With r²SCAN+rVV10 shifted to the HSE06 gap, we obtain for C17H17N3OS (P-1) a theoretical energy difference ΔE (absorption onset minus band gap) of 0.04 eV, a direct-transition absorption onset at α = 10 × 10⁴ cm⁻¹ of 3.05 eV, a direct contribution to the absorption coefficient at 589 nm of 0.00 per μm and a maximum theoretical PV efficiency for a 0.5-micrometer-thick absorber (direct absorption only) of 3.2 %.
With r²SCAN+rVV10 shifted to the HSE06 gap, we obtain for CoTeBr (No. 160) a theoretical energy difference ΔE (absorption onset minus band gap) of 1.02 eV, a direct-transition absorption onset at α = 10 × 10⁴ cm⁻¹ of 2.67 eV, a direct contribution to the absorption coefficient at 589 nm of 0.00 per μm and a maximum theoretical PV efficiency for a 0.5-micrometer-thick absorber (direct absorption only) of 6.1 %.
With r²SCAN shifted to the HSE06 gap, we obtain for Bi₉Si₆O₂₆ (No. 1) a theoretical energy difference ΔE (absorption onset minus band gap) of 0.12 eV, a direct-transition absorption onset at α = 10 × 10⁴ cm⁻¹ of 5.25 eV, a direct contribution to the absorption coefficient at 589 nm of 2.9 per μm and a maximum theoretical PV efficiency for a 0.5-micrometer-thick absorber (direct absorption only) of 18.3 %.
Calculations on Ca2MnNbO6 (P21/m) with r²SCAN+U shifted to the HSE06 gap yield a theoretical energy difference ΔE (absorption onset minus band gap) of 0.34 eV, a direct-transition absorption onset at α = 10 × 10⁴ cm⁻¹ of 3.65 eV, a direct contribution to the absorption coefficient at 589 nm of 0.00 per μm and a maximum theoretical PV efficiency for a 0.5-micrometer-thick absorber (direct absorption only) of 7.6 %.
Calculations on RbAuZrS3 (P21/m) with r²SCAN+rVV10 shifted to the HSE06 gap yield a theoretical energy difference ΔE (absorption onset minus band gap) of 0.04 eV, a direct-transition absorption onset at α = 10 × 10⁴ cm⁻¹ of 0.72 eV, a direct contribution to the absorption coefficient at 589 nm of 14 per μm and a maximum theoretical PV efficiency for a 0.5-micrometer-thick absorber (direct absorption only) of 16.0 %.
With r²SCAN shifted to the HSE06 gap, we obtain for BaSrSn (No. 62) a theoretical energy difference ΔE (absorption onset minus band gap) of 0.24 eV, a direct-transition absorption onset at α = 10 × 10⁴ cm⁻¹ of 1.15 eV, a direct contribution to the absorption coefficient at 589 nm of 62 per μm and a maximum theoretical PV efficiency for a 0.5-micrometer-thick absorber (direct absorption only) of 6.0 %.
Calculations on W₂MoSe₆ (No. 187) with r²SCAN shifted to the HSE06 gap + SOC yield a theoretical energy difference ΔE (absorption onset minus band gap) of 0.28 eV, a direct-transition absorption onset at α = 10 × 10⁴ cm⁻¹ of 2.17 eV, a direct contribution to the absorption coefficient at 589 nm of 8.9 per μm and a maximum theoretical PV efficiency for a 0.5-micrometer-thick absorber (direct absorption only) of 24.0 %.
Calculations on K₂MgSiTe₄ (No. 121) with r²SCAN+rVV10 shifted to the HSE06 gap yield a theoretical energy difference ΔE (absorption onset minus band gap) of 0.80 eV, a direct-transition absorption onset at α = 10 × 10⁴ cm⁻¹ of 3.18 eV, a direct contribution to the absorption coefficient at 589 nm of 0.00 per μm and a maximum theoretical PV efficiency for a 0.5-micrometer-thick absorber (direct absorption only) of 7.2 %.
Calculations on Ti₂NiPtGe₂ (No. 6) with r²SCAN shifted to the HSE06 gap yield a theoretical energy difference ΔE (absorption onset minus band gap) of 0.76 eV, a direct-transition absorption onset at α = 10 × 10⁴ cm⁻¹ of 1.81 eV, a direct contribution to the absorption coefficient at 589 nm of 30 per μm and a maximum theoretical PV efficiency for a 0.5-micrometer-thick absorber (direct absorption only) of 13.4 %.
Calculations on Hg₂MnTe₃ (No. 156) with r²SCAN+rVV10 shifted to the HSE06 gap yield a theoretical energy difference ΔE (absorption onset minus band gap) of 0.05 eV, a direct-transition absorption onset at α = 10 × 10⁴ cm⁻¹ of 1.96 eV, a direct contribution to the absorption coefficient at 589 nm of 13 per μm and a maximum theoretical PV efficiency for a 0.5-micrometer-thick absorber (direct absorption only) of 22.6 %.
Calculations on Cs₂Pu₂HfSe₆ (No. 12) with r²SCAN+rVV10 shifted to the HSE06 gap yield a theoretical energy difference ΔE (absorption onset minus band gap) of 0.81 eV, a direct-transition absorption onset at α = 10 × 10⁴ cm⁻¹ of 2.64 eV, a direct contribution to the absorption coefficient at 589 nm of 0.00 per μm and a maximum theoretical PV efficiency for a 0.5-micrometer-thick absorber (direct absorption only) of 9.3 %.
With r²SCAN+rVV10 shifted to the HSE06 gap, we obtain for La₂USe₅ (No. 62) a theoretical energy difference ΔE (absorption onset minus band gap) of 0.02 eV, a direct-transition absorption onset at α = 10 × 10⁴ cm⁻¹ of 2.84 eV, a direct contribution to the absorption coefficient at 589 nm of 3.4 per μm and a maximum theoretical PV efficiency for a 0.5-micrometer-thick absorber (direct absorption only) of 28.0 %.
Calculations on CaLa₂IrO₆ (No. 14) with r²SCAN shifted to the HSE06 gap yield a theoretical energy difference ΔE (absorption onset minus band gap) of 0.02 eV, a direct-transition absorption onset at α = 10 × 10⁴ cm⁻¹ of 1.67 eV, a direct contribution to the absorption coefficient at 589 nm of 2.7 per μm and a maximum theoretical PV efficiency for a 0.5-micrometer-thick absorber (direct absorption only) of 18.5 %.
Calculations on LiBi2TaS6 (R3) with r²SCAN shifted to the HSE06 gap yield a theoretical energy difference ΔE (absorption onset minus band gap) of 0.12 eV, a direct-transition absorption onset at α = 10 × 10⁴ cm⁻¹ of 2.16 eV, a direct contribution to the absorption coefficient at 589 nm of 5.9 per μm and a maximum theoretical PV efficiency for a 0.5-micrometer-thick absorber (direct absorption only) of 22.3 %.
With r²SCAN shifted to the HSE06 gap + SOC, we obtain for Sr4BiSbBr2 (P2/m) a theoretical energy difference ΔE (absorption onset minus band gap) of 0.18 eV, a direct-transition absorption onset at α = 10 × 10⁴ cm⁻¹ of 1.91 eV, a direct contribution to the absorption coefficient at 589 nm of 13 per μm and a maximum theoretical PV efficiency for a 0.5-micrometer-thick absorber (direct absorption only) of 25.8 %.
Calculations on HfNbO₄ (No. 109) with r²SCAN shifted to the HSE06 gap yield a theoretical energy difference ΔE (absorption onset minus band gap) of 0.19 eV, a direct-transition absorption onset at α = 10 × 10⁴ cm⁻¹ of 3.01 eV, a direct contribution to the absorption coefficient at 589 nm of 2.3 per μm and a maximum theoretical PV efficiency for a 0.5-micrometer-thick absorber (direct absorption only) of 24.6 %.
Calculations on SrCoCmO₄ (No. 107) with r²SCAN+U shifted to the HSE06 gap yield a theoretical energy difference ΔE (absorption onset minus band gap) of 0.32 eV, a direct-transition absorption onset at α = 10 × 10⁴ cm⁻¹ of 3.41 eV, a direct contribution to the absorption coefficient at 589 nm of 0.00 per μm and a maximum theoretical PV efficiency for a 0.5-micrometer-thick absorber (direct absorption only) of 5.6 %.
Calculations on KRu(SO4)2 (C2/m) with r²SCAN shifted to the HSE06 gap yield a theoretical energy difference ΔE (absorption onset minus band gap) of 0.39 eV, a direct-transition absorption onset at α = 10 × 10⁴ cm⁻¹ of 3.50 eV, a direct contribution to the absorption coefficient at 589 nm of 0.00 per μm and a maximum theoretical PV efficiency for a 0.5-micrometer-thick absorber (direct absorption only) of 3.3 %.
With r²SCAN shifted to the HSE06 gap, we obtain for CuCrTiS₄ (No. 62) a theoretical energy difference ΔE (absorption onset minus band gap) of 0.13 eV, a direct-transition absorption onset at α = 10 × 10⁴ cm⁻¹ of 1.42 eV, a direct contribution to the absorption coefficient at 589 nm of 43 per μm and a maximum theoretical PV efficiency for a 0.5-micrometer-thick absorber (direct absorption only) of 28.8 %.
With r²SCAN+U shifted to the HSE06 gap, we obtain for MnF3 (C2/c) a theoretical energy difference ΔE (absorption onset minus band gap) of 0.01 eV, a direct-transition absorption onset at α = 10 × 10⁴ cm⁻¹ of 3.44 eV, a direct contribution to the absorption coefficient at 589 nm of 0.00 per μm and a maximum theoretical PV efficiency for a 0.5-micrometer-thick absorber (direct absorption only) of 14.6 %.
With r²SCAN+rVV10 shifted to the HSE06 gap, we obtain for Cs₂FeMoS₄ (No. 70) a theoretical energy difference ΔE (absorption onset minus band gap) of 0.02 eV, a direct-transition absorption onset at α = 10 × 10⁴ cm⁻¹ of 1.91 eV, a direct contribution to the absorption coefficient at 589 nm of 5.1 per μm and a maximum theoretical PV efficiency for a 0.5-micrometer-thick absorber (direct absorption only) of 30.1 %.
With r²SCAN+rVV10 shifted to the HSE06 gap, we obtain for Rb₂Nd₂US₆ (No. 12) (remark: 4f levels left out) a theoretical energy difference ΔE (absorption onset minus band gap) of 0.72 eV, a direct-transition absorption onset at α = 10 × 10⁴ cm⁻¹ of 4.45 eV, a direct contribution to the absorption coefficient at 589 nm of 0.00 per μm and a maximum theoretical PV efficiency for a 0.5-micrometer-thick absorber (direct absorption only) of 3.6 %.
With r²SCAN+rVV10 shifted to the HSE06 gap, we obtain for CdSbAt (P21/m) a theoretical energy difference ΔE (absorption onset minus band gap) of 0.37 eV, a direct-transition absorption onset at α = 10 × 10⁴ cm⁻¹ of 2.23 eV, a direct contribution to the absorption coefficient at 589 nm of 8.4 per μm and a maximum theoretical PV efficiency for a 0.5-micrometer-thick absorber (direct absorption only) of 18.9 %.
With r²SCAN+rVV10 shifted to the HSE06 gap, we obtain for SnSbBS₄ (No. 4) a theoretical energy difference ΔE (absorption onset minus band gap) of 0.40 eV, a direct-transition absorption onset at α = 10 × 10⁴ cm⁻¹ of 2.93 eV, a direct contribution to the absorption coefficient at 589 nm of 0.00 per μm and a maximum theoretical PV efficiency for a 0.5-micrometer-thick absorber (direct absorption only) of 9.0 %.